Calculated properties

| Crystal | Space group | Method | Largest principal effective mass of holes [m₀] | Energy separation between the highest and second-highest valence bands at the VBM k-point [eV] | Closest approach in energy of the next band to the lowest conduction band in the vicinity of the CBM [eV] | Smallest energy separation to the next band among states near the valence band maximum [eV] |
|---|---|---|---|---|---|---|
| GeO8Si2Ti | P-4m2, #115 | r2SCAN+rVV10 | 5.37 | 0.21 | 0.49 | 0.00 |